Computed values

1. hexagonal SrMo6Te6 [No. 174]: r2SCAN+rVV10 imaginary part of the interband dielectric function at 3 eV 16, imaginary part of the interband dielectric function at 5 eV 12
2. hexagonal Co6InAs4 [No. 187]: DFT (r2SCAN) partial DOS of Co 3d states at EF per eV and Co atom 0.73, partial DOS of In 5s states at EF per eV and In atom 0.13, partial DOS of In 5p states at EF per eV and In atom 0.11, partial DOS of As 4s states at EF per eV and As atom 0.033, partial DOS of As 4p states at EF per eV and As atom 0.20